Simulation summary

With r2SCAN+rVV10, we obtain for triclinic Ag₂TeS (space group P1) an average Bader volume of Ag of 20.7 Å3, an average Bader volume of Te of 30.1 Å3 and an average Bader volume of S of 23.0 Å3. With DFT-r2SCAN, we obtain for RbMgAlH6 (space group Imma) a ΔH_f of -0.28 eV per atom.